Simulation summary

Calculations on monoclinic Cu2ZnSiS2Se2 [C2, no. 5] with HSE06 yield a theoretical widest gap near the Fermi level of 2.080 eV and a theoretical gap between filled and empty levels of 2.080 eV.
Calculations on a neutral aluminum antisite on the gallium site (site 1 of 2) in triclinic Ga4Al3As7 [P1, no. 1] (42 atoms/cell) with SOGGA11 yield a theoretical widest gap near the Fermi level of 0.935 eV and a theoretical gap between filled and empty levels of 0.935 eV.
Calculations on Au substituting for Ge in chalcopyrite ZnGeAs2 [I-42d] (1 in 8) with HSE06 yield a theoretical widest gap near the Fermi level of 0.375 eV and a theoretical gap between filled and empty levels of 0.000 eV. Experimentally, undoped ZnGeAs2 (chalcopyrite, I-42d) has a band gap of 1.15 eV (300 K).
Calculations on fluorine on the oxygen site (site 1 of 24) in monoclinic K4H4Se2Mo5O23 [C2, no. 5] (1-in-46 replacement) with HSE06 (remark: doubtful) yield a theoretical widest gap near the Fermi level of 2.341 eV.